First-principles data

DFT (r2SCAN) run on C20H28Br2O4 in P21/c finished: computed smallest direct gap = 4.164 eV
DFT (LDA) run on Li₈ZrSnO₈ in No. 38 finished: computed smallest direct gap = 3.286 eV
evGW0@r²SCAN run on MgZn₃SeTe₃ in No. 160 finished: computed smallest direct gap = 2.835 eV
hybrid DFT (HSE06) run on Ga4AlAsP4 in Imm2, +4.5% shear strain between [100] and [010] finished: computed smallest direct gap = 2.096 eV, total energy per atom referenced to zero strain = 5.078 meV atom⁻¹, shear stress σs = 1.730 GPa